compound	symmetry	case	method	remark	ΔE_sub [eV]
In5BN6	P31m	Cd substituting for In (site 2 of 2), 1 in 15	PBEsol	doubtful: it includes the strain energy of another functional's geometry	1.78
Se	Pm-3m	I substituting for Se, 1 in 64	SCAN	doubtful: it includes the strain energy of another functional's geometry	0.46
SnGeSi₂O₈	Immm	Ta incorporated on the Sn sublattice, substituted fraction x = 1/4	LDA	doubtful: it includes the strain energy of another functional's geometry	-3.23
YSc₂InN₄	I-4m2	Se incorporated on the N sublattice (next to 1 In, 3 Sc and 2 Y), substituted fraction x = 1/16	PBE	-	2.58
Nb₂CN	P-6m2	B incorporated on the C sublattice, substituted fraction x = 1/12	LDA	-	1.38
ordered Ta₀.₅Nb₀.₅P	Imm2	Ti incorporated on the Ta sublattice, substituted fraction x = 1/9	PBEsol	-	-0.31
Mg₃CdZn₂O₆	P3m1	F incorporated on the O sublattice (site 4 of 6), substituted fraction x = 1/18	PBE	-	-0.18
ordered ZnSe₀.₅Te₀.₅	P3m1	P incorporated on the Se sublattice (site 2 of 3), substituted fraction x = 1/9	r2SCAN	doubtful: it includes the strain energy of another functional's geometry	1.83